We ran r2SCAN+rVV10 on ZnO:Na,Al (25 and 25 cat%, respectively), layered hexagonal structure with the layers fixed flat (relaxed lattice parameters and positions (zero stress), one Zn₂₄Na₁₂Al₁₂O₄₈ SQS, no configurational averaging) and found that its effective coordination number of Zn is 4.3, its mean bond length of Zn is 2.017 Å, its effective coordination number of Na is 4.6, its mean bond length of Na is 2.230 Å, its effective coordination number of Al is 4.3 and its mean bond length of Al is 1.841 Å.